C18H20O (space group P-1) was studied in r2SCAN + SOC, where its VB spin splitting equals 0.00 meV, its spin-splitting parameter α of the valence band equals 0.00 eV Å, its conduction-band spin splitting equals 0.00 meV and its spin-splitting strength α in the conduction band equals 0.00 eV Å. Within r2SCAN meta-GGA, Nb4GeC2N (space group P-6m2) is found to have an unscreened intraband plasma energy of 5.17 eV, a lowest principal unscreened plasma frequency of 3.63 eV, an energy of the lowest-lying plasmon of 22.32 eV, a solar energy absorption of an opaque layer of 40 %, a daylight transmittance of a 10 nm film of 24 % and a hyperbolic bandwidth of 0.00 eV.